We ran DFT-r2SCAN on W$_{\mathrm{i}}$ diffusion in argutite (GeO$_{2}$) (path: the lowest for long-range travel along one line, charge +3) (remark: a rival form or path lies close; the supercell may bias an open shell's anisotropy; not checked against measurements) and found that its lowest principal component of the activation elastic dipole tensor, transition state minus the orientation average of the ground state (positive if the crystal expands) is -24.5 eV, its intermediate principal component of the activation elastic dipole, saddle point minus orientation-averaged ground state (positive if it expands the crystal) is -13.2 eV and its highest principal value of the activation elastic dipole tensor (saddle point minus orientation-averaged ground state, positive for expansion) is 15.4 eV.

When vacancy-mediated N diffusion on the O sublattice in wurtzite BeO (path: the lowest for long-range travel within one plane, charge -1) is calculated with DFT-HSE06 (remark: a rival form or path lies close; not checked against measurements), the lowest principal component of the activation elastic dipole tensor, transition state minus the orientation average of the ground state (positive if the crystal expands) is 2.7 eV, the intermediate principal component of the activation elastic dipole, saddle point minus orientation-averaged ground state (positive if it expands the crystal) is 3.8 eV and the highest principal value of the activation elastic dipole tensor (saddle point minus orientation-averaged ground state, positive for expansion) is 13.0 eV.

We ran DFT-HSE06 on Mo$_{\mathrm{i}}$ diffusion in zincblende GaAs [F$\bar{4}$3m] (path: the lowest for long-range travel, charge +2) (remark: a change of spin could lower the barrier; the same calculation in r2SCAN missed its lab check) and found that its lowest principal component of the activation elastic dipole tensor, transition state minus the orientation average of the ground state (positive if the crystal expands) is 4.7 eV, its intermediate principal component of the activation elastic dipole, saddle point minus orientation-averaged ground state (positive if it expands the crystal) is 7.9 eV and its highest principal value of the activation elastic dipole tensor (saddle point minus orientation-averaged ground state, positive for expansion) is 8.0 eV.

When vacancy-mediated Se diffusion on the P sublattice in cubic GaP (path: the lowest for long-range travel, charge -2) is calculated with DFT-PBEsol (remark: a rival form or path lies close; not checked against measurements), the lowest principal component of the activation elastic dipole tensor, transition state minus the orientation average of the ground state (positive if the crystal expands) is -17.8 eV, the intermediate principal component of the activation elastic dipole, saddle point minus orientation-averaged ground state (positive if it expands the crystal) is 7.9 eV and the highest principal value of the activation elastic dipole tensor (saddle point minus orientation-averaged ground state, positive for expansion) is 9.5 eV.

We ran DFT-r2SCAN on K$_{\mathrm{i}}$ diffusion in Si$_{2}$N$_{2}$O [Cmc2$_{1}$] (path: the lowest for long-range travel along one line, charge +1) (remark: not checked against measurements) and found that its lowest principal component of the activation elastic dipole tensor, transition state minus the orientation average of the ground state (positive if the crystal expands) is -5.2 eV, its intermediate principal component of the activation elastic dipole, saddle point minus orientation-averaged ground state (positive if it expands the crystal) is -0.7 eV and its highest principal value of the activation elastic dipole tensor (saddle point minus orientation-averaged ground state, positive for expansion) is 8.3 eV.

When vacancy-mediated Pd diffusion on the Zr sublattice in cubic ZrN (path: the lowest for long-range travel) is calculated with DFT-PBEsol (remark: a rival form or path lies close; not checked against measurements), the lowest principal component of the activation elastic dipole tensor, transition state minus the orientation average of the ground state (positive if the crystal expands) is -3.3 eV, the intermediate principal component of the activation elastic dipole, saddle point minus orientation-averaged ground state (positive if it expands the crystal) is 6.3 eV and the highest principal value of the activation elastic dipole tensor (saddle point minus orientation-averaged ground state, positive for expansion) is 17.4 eV.

When vacancy-mediated Cl diffusion on the O sublattice in cubic Y$_{2}$O$_{3}$ (path: the lowest for long-range travel, charge +1) is calculated with DFT-PBEsol (remark: a change of spin could lower the barrier; a rival form or path lies close; not checked against measurements), the lowest principal component of the activation elastic dipole tensor, transition state minus the orientation average of the ground state (positive if the crystal expands) is -6.9 eV, the intermediate principal component of the activation elastic dipole, saddle point minus orientation-averaged ground state (positive if it expands the crystal) is 0.4 eV and the highest principal value of the activation elastic dipole tensor (saddle point minus orientation-averaged ground state, positive for expansion) is 11.4 eV.

When Ge$_{\mathrm{i}}$ diffusion in calcium fluoride (CaF$_{2}$) [Fm$\bar{3}$m] (path: the lowest for long-range travel, charge 0) is calculated with DFT-HSE06 (remark: not checked against measurements), the lowest principal component of the activation elastic dipole tensor, transition state minus the orientation average of the ground state (positive if the crystal expands) is -5.5 eV, the intermediate principal component of the activation elastic dipole, saddle point minus orientation-averaged ground state (positive if it expands the crystal) is -3.2 eV and the highest principal value of the activation elastic dipole tensor (saddle point minus orientation-averaged ground state, positive for expansion) is 8.7 eV.

We ran DFT-PBEsol on Ag$_{\mathrm{i}}$ diffusion in zincblende AlAs (path: the lowest for long-range travel, charge +1) (remark: a rival form or path lies close; not checked against measurements) and found that its lowest principal component of the activation elastic dipole tensor, transition state minus the orientation average of the ground state (positive if the crystal expands) is 0.0 eV, its intermediate principal component of the activation elastic dipole, saddle point minus orientation-averaged ground state (positive if it expands the crystal) is 3.0 eV and its highest principal value of the activation elastic dipole tensor (saddle point minus orientation-averaged ground state, positive for expansion) is 3.0 eV.